With r2SCAN+rVV10, we obtain for P21 HfZrO4(10-2) on I41/amd Mo2N(101), which rearranged (remark: this method missed its lab check) an out-of-plane static permittivity of the film's bulk crystal of 20.7 and a bulk-crystal electronic permittivity of the film material in the film's out-of-plane direction of 4.86. With a dielectric-dependent hybrid with spin–orbit coupling, we obtain for the junction between Ba$_{x}$Sr$_{1-x}$TiO$_{3}$ (x = 0.5) and Ba$_{x}$Pb$_{1-x}$TiO$_{3}$ (x = 0.5) (substrate: Ba$_{0.5}$Pb$_{0.5}$TiO$_{3}$(001)) (remark: this method failed a lab check: barrier for electrons) a conduction band offset ΔE$_{c}$ (positive if lower in Ba$_{0.5}$Sr$_{0.5}$TiO$_{3}$) of -0.054 eV. Calculations on Sb(0001) on Ti-ended Ti2SnC(0001) (211 MAX structure) with r2SCAN+rVV10 yield an ideal work of separation of 2.14 J m⁻², a contact angle (CA) of 0 deg and an interface distance d$_{int}$ of 2.31 angstrom. With r2SCAN meta-GGA, we obtain for the Zr$_{5}$Si$_{3}$/Si(001) contact, with Sb segregated at the interface an areal energy density of the interface of 0.95 J m⁻². With r2SCAN+rVV10, we obtain for KN$_{3}$(100) on an Al$_{4}$C$_{3}$(0001) substrate an ideal work of separation of 0.41 J m⁻², a minimum distance across the interface d$_{min}$ of 2.18 angstrom and an interface dipole barrier of -1.04 eV. Calculations on HoRh(100) on a TiC(100) substrate with r2SCAN+rVV10 yield an ideal work of separation of 3.19 J m⁻², a minimum distance across the interface d$_{min}$ of 2.12 angstrom and a Φ(HoRh) − Φ(TiC) of -0.43 eV. With HSE06 hybrid DFT, we obtain for F-43m ZnSe(110) on I-42d AgInS2(110) (remark: not checked against measurements) a valence band offset ΔE$_{v}$ (positive if lower in AgInS$_{2}$) of 0.06 eV and a conduction band offset ΔE$_{c}$ (positive if lower in AgInS$_{2}$) of 0.94 eV. Calculations on the Ru$_{2}$B$_{3}$/AlGaN$_{2}$(000$\bar{1}$) contact with r2SCAN with HSE06 band edges (remark: this method failed its lab check) yield an electron injection barrier of 1.66 eV and a hole injection barrier of 2.52 eV. With r2SCAN meta-GGA, we obtain for Y3Ge5 on c-BN(001) an areal energy density of the interface of 3.68 J m⁻². Calculations on the TiGe$_{2}$/BAs(001) contact with r2SCAN with HSE06 band edges (remark: this method failed a lab check: a barrier's change between two contacts on one III–V crystal; this method failed a lab check: a barrier's change between two nitrides or other such compounds on Si or Ge) yield an electron injection barrier of 1.17 eV and a hole injection barrier of 0.60 eV. With r2SCAN meta-GGA, we obtain for the Ni$_{3}$Sn$_{4}$/SiGe(001) contact an areal energy density of the interface of 0.73 J m⁻². Calculations on Rh2Si on InGaAs2(001) with r2SCAN with HSE06 band edges (remark: this method failed a lab check: a barrier's change between two contacts on one III–V crystal; this method failed a lab check: a barrier's change between two nitrides or other such compounds on Si or Ge) yield an electron injection barrier of -0.02 eV and a hole injection barrier of 0.54 eV.